Calculated properties

Within r2SCAN meta-GGA, Mg8PtCu2 [C2/m] is found to have a minimum Mg–Cu interatomic distance of 2.66 Å and a minimum Mg–Pt interatomic distance of 2.69 Å.

Within r2SCAN+rVV10, Na3HBrCl [P21/m] is found to have a conduction-band effective mass of 0.93 m_e.